{"compound": "InAuNiSn", "space_group": "C2/m", "system": "(010) surface, 10.3 Å film", "method": "r²SCAN+rVV10", "specific surface energy [J m-2]": 1.25}
{"compound": "Mo₂Rh₂Pt₅(100) slab", "space_group": "#12", "system": "12.4 Å slab", "method": "r²SCAN+SOC", "electronic density of states near the Fermi level (within about 0.2 eV) [states/eV per atom]": 0.929}
{"compound": "Ru₄Pt₃", "space_group": "#139", "system": "neutral platinum on the ruthenium site (site 2 of 2), 35-atom supercell, Ru-rich conditions", "method": "hybrid DFT (HSE06)", "remark": "doubtful: it includes the strain energy of another functional's geometry", "energy of formation [eV]": -0.08}
{"compound": "RhCo₄Ga₅", "space_group": "#123", "system": "neutral gallium vacancy (site 3 of 3), 40-atom host supercell", "method": "PBEsol+DMFT", "largest screened d-shell local moment in the paramagnetic phase [μB]": 0.223, "largest unscreened (instantaneous) d-shell local moment [μB]": 1.400}
{"compound": "Th₂S₂SeH₂", "system": "cerium at the thorium position in a sheet, Ce doping level: 12.5%", "method": "DFT (PBEsol)", "remark": "doubtful", "EA [eV]": 5.91}
{"compound": "Al₅GaP₂As₄", "space_group": "#5", "method": "DFT (r2SCAN)", "atomic volume [A^3/atom]": 17.6}
{"compound": "Ba2MnO3", "space_group": "C2/c", "method": "DFT (PBEsol)", "remark": "not the ground state", "isotropic shear modulus μ (Hill approximation) [GPa]": 34.66, "isotropic Young's modulus in the Voigt–Reuss–Hill (VRH) scheme [GPa]": 91.01, "maximum local spin moment [μB]": 3.776, "Poisson's ratio (Hill)": 0.313}
{"compound": "NbGe2", "space_group": "P6422", "system": "neutral Ge vacancy, 27-atom cell, Ge-rich", "method": "DFT (PBEsol)", "energy of formation [eV]": 1.99}